Task: estimate the r²SCAN result for V₂W₃CN₄ (No. 156).
Answer: ab-plane electron-phonon resistivity at room temperature 26.96 μΩ·cm, phonon-induced electrical resistivity in the c direction at room temperature 29.46 μΩ·cm, λ 0.561 and electron MFP at room temperature 5.268 nm

Task: estimate the r²SCAN result for Ti₂WAl₃ (No. 164).
Answer: ab-plane electron-phonon resistivity at room temperature 45.91 μΩ·cm, phonon-induced electrical resistivity in the c direction at room temperature 13.27 μΩ·cm, λ 0.244 and electron MFP at room temperature 9.785 nm

Q: What does r²SCAN give for ScLiGa₂ (No. 166)?
A: The ab-plane electron-phonon resistivity at room temperature is 30.59 μΩ·cm, the phonon-induced electrical resistivity in the c direction at room temperature is 26.67 μΩ·cm, the λ is 0.352 and the electron MFP at room temperature is 7.710 nm.

In the lab, Ti3C2Al (P63/mmc) shows a resistivity of 34.5 μΩ cm (ceramic) and a resistivity of 99 μΩ cm (ceramic, along c).
Q: What does GGA-PBEsol give for alpha-Ti₃C₂Al?
A: The ab-plane electron-phonon resistivity at room temperature is 11.80 μΩ·cm, the phonon-induced electrical resistivity in the c direction at room temperature is 61.74 μΩ·cm, the λ is 0.186 and the electron MFP at room temperature is 12.16 nm.

Q: What does r²SCAN give for Zr₃HfCN₃ (No. 99)?
A: The ab-plane electron-phonon resistivity at room temperature is 17.25 μΩ·cm, the phonon-induced electrical resistivity in the c direction at room temperature is 21.64 μΩ·cm, the λ is 0.720 and the electron MFP at room temperature is 5.151 nm.

Task: estimate the r²SCAN result for HfPdIn2 (P4/mmm).
Answer: ab-plane electron-phonon resistivity at room temperature 13.92 μΩ·cm, phonon-induced electrical resistivity in the c direction at room temperature 11.87 μΩ·cm, λ 0.261 and electron MFP at room temperature 12.28 nm

Q: What does GGA-PBEsol give for SrCuSi (No. 129) (on the lattice of SrIrSi)?
A: The ab-plane electron-phonon resistivity at room temperature is 34.64 μΩ·cm, the phonon-induced electrical resistivity in the c direction at room temperature is 79.25 μΩ·cm, the λ is 0.498 and the electron MFP at room temperature is 4.844 nm.

Q: What does r²SCAN give for CuTaGe (I4/mmm)?
A: The ab-plane electron-phonon resistivity at room temperature is 29.31 μΩ·cm, the phonon-induced electrical resistivity in the c direction at room temperature is 26.78 μΩ·cm, the λ is 0.333 and the electron MFP at room temperature is 10.72 nm.

Task: estimate the r²SCAN result for TaNbCSn (No. 164) (on the lattice of VNbCSn).
Answer: ab-plane electron-phonon resistivity at room temperature 11.53 μΩ·cm, phonon-induced electrical resistivity in the c direction at room temperature 25.55 μΩ·cm, λ 0.421 and electron MFP at room temperature 8.443 nm

Task: estimate the r²SCAN result for PdAuZn (No. 107).
Answer: ab-plane electron-phonon resistivity at room temperature 6.457 μΩ·cm, phonon-induced electrical resistivity in the c direction at room temperature 5.304 μΩ·cm, λ 0.250 and electron MFP at room temperature 19.07 nm

Task: estimate the r²SCAN result for Au3Pd (P63/mmc).
Answer: ab-plane electron-phonon resistivity at room temperature 3.382 μΩ·cm, phonon-induced electrical resistivity in the c direction at room temperature 3.831 μΩ·cm, λ 0.139 and electron MFP at room temperature 31.96 nm

Q: What does GGA-PBEsol give for ordered Hf₀.₅Ti₀.₅Mo (No. 123) (remark: doubtful)?
A: The ab-plane electron-phonon resistivity at room temperature is 43.05 μΩ·cm, the phonon-induced electrical resistivity in the c direction at room temperature is 45.11 μΩ·cm, the λ is 2.157 and the electron MFP at room temperature is 1.214 nm.